{"compound": "rhombohedral Ag1 O6 Te1 Tl2", "space_group": "R3", "method": "DFT-r2SCAN", "atomic volume [Å³/atom]": 14.6}
{"compound": "hexagonal Fe1 Ga2 Hf6", "space_group": "P-62m", "method": "DFT-r2SCAN", "atomic volume [Å³/atom]": 19.2}